Simulation summary

[r²SCAN+rVV10] monoclinic Bi5CsS8 (space group #12): energy above the convex hull = 27 meV per atom, crystal binding energy relative to isolated atoms = 3.30 eV atom⁻¹, density = 5.94 g/cm3, ΔEf with SOC = -0.462 eV atom⁻¹
[r²SCAN] orthorhombic NpCrTl2O8 (space group #65): magnetic moment per atom = 0.00 μ_B/atom
[r²SCAN] monoclinic Ni19Y3B10 (space group #12): g(EF) = 0.51 per eV per atom
[r²SCAN] Sr2Pd2Al3 (space group C2/m): magnitude of the Pd quadrupole coupling constant = 140 MHz, highest Pd NQR frequency = 39.4 MHz
[r²SCAN] orthorhombic Sn7Ni2La3 (space group #65): ΔHf = -0.66 eV atom⁻¹
[r²SCAN+U] cubic Mn6La4O19 (space group #197): ħω_p = 0.45 eV, √⟨v_F²⟩ = 0.39 ×10⁵ m/s, ρλ = 105 ×10⁻¹⁶ Ω m², spin polarization P of the electric current = 100 %
[r²SCAN] orthorhombic Pt6IrCo5 (space group #71): calculated electronic band gap Eg with SOC included = 0.00 eV
[r²SCAN] Sc3Mg13 (space group Amm2): number of electrons in occupied 3d states per Sc atom = 2.2, centroid of the occupied Sc 3d PDOS (EF = 0) = -0.94 eV
[HSE06] triclinic PuK2Cl6 (space group #2): calculated band-gap energy = 2.92 eV
[r²SCAN] hexagonal K3Ta3O12B2 (space group #189): number of electrons in occupied 2p states per O atom = 5.0, occupied O 2p band center relative to the valence band maximum = -2.45 eV
[r²SCAN+U+rVV10] monoclinic manganese(II) perrhenate (space group #12): K0 = 23 GPa
[r²SCAN] Sc4SbSe2S (space group P2/m): stiffness matrix element C46 = 23.0 GPa